Q: What does HSE06 give for monoclinic ordered Sr0.5Ca0.5Ru2Ga5 (C2/m) (remark: doubtful: the cell and its end members may not have kept one structure)?
A: The ΔH_mix relative to SrRu2Ga5 (Immm) and CaRu2Ga5 (Immm) is -1.260 meV atom⁻¹.

Task: estimate the SevenNet-0+D3(BJ) (machine-learned potential) result for Ge substituting for Al in AgAlSe2O8 (C2/m) (1 in 4).
Answer: energy of substitution 3.94 eV

Task: estimate the HSE06 result for monoclinic ZnCo5Al3Si6 (C2/m) (middle dopant–dopant configuration) (remark: doubtful: it includes the strain energy of another functional's geometry).
Answer: pair interaction energy (negative = attractive) 0.666 eV

Q: What does r2SCAN give for rhombohedral V2WMo2 (R-3m)?
A: The lattice constant a is 4.350 Å, the c is 13.42 Å, the D_calc is 10.82 g/cc, the average nearest-neighbor distance is 2.655 Å and the minimum interatomic distance is 2.655 Å.